{"formula": "Ca2PPt8", "sg": "#187", "xc": "r2SCAN", "formation energy from the elements [eV/atom]": -0.7}
{"formula": "Ba2Li3N4Nb", "sg": "#15", "xc": "HSE06", "computed direct gap Eg^dir [eV]": 3.59, "computed Eg (with SOC) [eV]": 3.45}
{"formula": "GeO5Sb2", "sg": "#36", "xc": "HSE06", "formation energy from the elements [eV/atom]": -1.4}
{"formula": "wulfenite (PbMoO4)", "sg": "I41/a", "case": "neutral O vacancy, O-rich", "xc": "HSE06", "energy of formation [eV]": 4.7}
{"formula": "AuCa3N", "sg": "#62", "case": "neutral missing nitrogen atom", "xc": "r2SCAN", "net magnetic moment of the vacancy supercell relative to the pristine supercell [μB]": 0.00}
{"formula": "AgIn3Sr2 (11-2) surface", "sg": "#8", "xc": "r2SCAN", "remark": "perhaps lowered by a distortion", "surface formation energy [J/m^2]": 0.7}
{"formula": "C3GaNSi3", "sg": "#6", "xc": "r2SCANh", "formation energy from the elements [eV/atom]": -0.4}
{"formula": "Gd3Si2O8Br", "sg": "Ima2", "xc": "r2SCAN", "net magnetization [μB per atom]": 0.0}
{"formula": "Co4Mn3Si (0001) surface", "sg": "#166", "xc": "r2SCAN", "surface formation energy [J/m^2]": 2.6}
{"formula": "La2MgRu2 (100) surface", "sg": "#15", "xc": "r2SCAN", "surface formation energy [J/m^2]": 0.9}
{"formula": "NbWO5", "sg": "C2/c", "xc": "r2SCAN+U", "net magnetization [μB per atom]": 0.0}
{"formula": "IrK4O5", "sg": "#5", "xc": "r2SCAN", "cell volume per atom [Å³ per atom]": 18}
{"formula": "CoSe3Y4", "sg": "#13", "xc": "r2SCAN", "computed bandgap [eV]": 0.2}
{"formula": "CdHf2N3", "sg": "Pnma", "xc": "r2SCAN", "net magnetization [μB per atom]": 0.0}
{"formula": "As4La3Pd4", "sg": "#71", "xc": "r2SCAN", "cell volume per atom [Å³ per atom]": 21}
{"formula": "IrO6Sc3", "sg": "#148", "xc": "r2SCAN", "incompressibility [GPa]": 197}